[r2SCAN shifted to the HSE06 gap with spin–orbit coupling] Cs6F8Pb (R-3, rhombohedral): refractive index in the long-wavelength limit = 1.59, optical permittivity ε_opt = 2.53, refractive index at 589 nm = 1.61, birefringence Δn at long wavelengths = 0.003, birefringence (λ = 589 nm) = 0.003, Abbe number = 47